Calculated properties

* BeO (space group Pm-3n, No. 223), ion: O, by: vacancy, directions: 3: r²SCAN (on a learned potential's structures, which DFT didn't relax again where its forces were small, with any size correction from that potential's own relaxations) 3D percolation barrier for vacancy-mediated O migration 1.12 eV
* LiV$_3$N$_4$ (space group P6$_3$/mmc, No. 194): r2SCAN E$_f$ -1.10 eV per atom
* K$_2$ZnZrSeS$_3$ (space group Cm, No. 8): r2SCAN V/N 24.3 Å³ per atom
* Ti$_3$B$_4$C$_2$ (space group R-3m, No. 166): r2SCAN E$_f$ -0.56 eV per atom
* Cs5BiO4 (space group C2/m): HSE06 calculated energy band gap 2.14 eV
* ordered Hf$_{0.75}$Zr$_{0.25}$O$_2$ (space group P1, No. 1): an optimally tuned hybrid with spin-orbit coupling calculated energy band gap 6.18 eV
* La$_3$SiN$_4$ (space group I4/mcm, No. 140): r2SCAN magnetic moment 0.00 μB/atom
* Zr$_2$CO (10-10) surface (space group P6$_3$/mmc, No. 194): r2SCAN surface energy γ 1.89 J m⁻²
* Zn30OTe24S5 (space group C2): HSEsol E$_f$ -0.63 eV per atom
* GdCu$_{31}$O$_{48}$ (space group R3, No. 146): r²SCAN+U crystal density 6.28 g/cc, formation energy with respect to competing phases 188 meV/atom
* LuHf$_2$ZrN$_5$ (space group Cmcm, No. 63): DD-r²SCANH with spin-orbit coupling lowest direct band-to-band transition energy minus band gap in DD-r2SCANH 0.26 eV
* Dy$_2$O$_3$ (space group P3m1, No. 156): r2SCAN (remark: 4f moments left out) magnetic moment 0.00 μB/atom
* V2O5 (space group P4/n), no spin: r²SCAN+U crystal density 3.41 g/cc; vs experiment: V2O5 (rhombic, Pmmn): density 3.357 g/cm³ (291 K)
* AgIn$_2$O$_4$ (space group Fd-3m, No. 227): r2SCAN V/N 14.0 Å³ per atom
* La$_3$YSi$_4$O$_{13}$ (010) surface (space group P-1, No. 2): r2SCAN (remark: perhaps lowered by a distortion) surface energy γ 0.88 J m⁻²
* Ti3GeO8 (space group C222): HSE06 calculated energy band gap 3.96 eV